ZrO2 in P42/nmc, interstitial K by r²SCAN -> Bader charge of the K atom in charge state +1 0.69 e, Bader charge of the K atom in charge state 0 0.60 e
wurtzite GaN, substitutional K impurity at the Ga site by r²SCAN -> Bader charge of the K atom in charge state +1 0.76 e, Bader charge of the K atom in charge state 0 0.74 e, Bader charge of the K atom in charge state -2 0.70 e
rutile TiO2, substitutional K impurity at the Ti site by r²SCAN -> Bader charge of the K atom in charge state +1 0.81 e, Bader charge of the K atom in charge state -1 0.81 e, Bader charge of the K atom in charge state -3 0.80 e
Ge-I, substitutional K atom by r²SCAN -> Bader charge of the K atom in charge state -1 0.68 e, Bader charge of the K atom in charge state -2 0.68 e, Bader charge of the K atom in charge state -3 0.67 e
β-Si3N4 in P63/m, K on Si's site by r²SCAN (remark: this charge state isn't settled) -> Bader charge of the K atom in charge state +2 0.77 e, Bader charge of the K atom in charge state +1 0.76 e, Bader charge of the K atom in charge state -3 0.74 e